When a neutral hafnium vacancy in trigonal HfNb2V3N6 in No. 156 (48-atom host supercell, chemical potentials taken from the elemental phases) is calculated with r2SCAN+SOC, the E_form is 1.22 eV.
When a sheet of Ni3GaTe2 is calculated with r²SCAN, the DOS within ~0.4 eV of EF is 0.578 states/eV per atom.
We ran MACE-MPA-0 (machine-learned potential) on aluminum-site germanium (next to 8 Al and 4 Zr) in tetragonal ZrTi2Al5 in No. 139 (1 of 25 replaced) and found that its energy of substitution is 0.40 eV.
We ran HISS on a monoclinic AgAsO3(110) slab in No. 12 (4.1 Å thick) and found that its computed minimum vertical band gap is 3.962 eV.
When a L12 ScRh3(311) slab (4.7 Å thick) is calculated with r2SCAN+rVV10, the work function φ is 4.55 eV.
We ran PBEsol on a (100) film of Ru4Ni3 (thickness ≈ 8 Å, indexed as {221} in the underlying cubic cell, Fe substituted for the outermost Ru) and found that its magnetic moment per atom is 0.50 μB/atom.
When the (101) surface of Rb2TeBr4I2 in I4/m (6.4 Å film) is calculated with HSE06, the electron affinity (EA) is 3.68 eV.
We ran r2SCAN+rVV10 on a hexagonal Ti2Al(10-10) slab in No. 194 (3.9 Å thick) and found that its surface energy per unit area is 2.54 J m⁻².
We ran PBEsol on a tetragonal K4AgCl5(100) slab in No. 79 (19.1 Å thick) (remark: doubtful: this method may have relaxed the cell to another structure than the given one) and found that its electron affinity (EA) is 2.02 eV.
We ran EAM (force field) on a monoclinic FePt2Ni6(001) slab in No. 12 (21.6 Å thick) and found that its surface energy per unit area is 3.17 J m⁻².
We ran r2SCAN-L on a neutral barium self-interstitial in tetragonal BaIrRhB2 in No. 119 (25-atom simulation cell) and found that its DOS within ~0.4 eV of EF is 0.371 states/eV per atom.
When monoclinic SrIn2I4 in No. 12 is calculated with r2SCAN+rVV10, the computed maximum gap around the Fermi energy is 2.454 eV and the computed gap between the highest occupied and lowest unoccupied levels is 2.454 eV.
We ran HSE06 on the (001) surface of LaBiO4 in C2/c (6.2 Å film) and found that its E_vac − E_VBM is 6.49 eV.
When a neutral selenium vacancy in cubic VNi3Se4 in No. 215 (32-atom simulation cell) is calculated with r²SCAN, the DOS within ~0.4 eV of EF is 0.766 states/eV per atom.
We ran r²SCAN on the (010) surface plane of monoclinic V3S4 (trivanadium tetrasulfide) in No. 12 (7.9 Å thick) (remark: not the ground state; doubtful) and found that its DOS within ~0.2 eV of EF is 0.270 states/eV per atom, its spin polarization near the Fermi level is 83.01 % and its maximum local spin moment is 2.086 μB.
We ran HSE06 on a neutral strontium vacancy (16-fold site) in monoclinic Sr3Au9Ag2 in No. 12 (28-atom simulation cell) and found that its DOS within ~0.4 eV of EF is 0.255 states/eV per atom.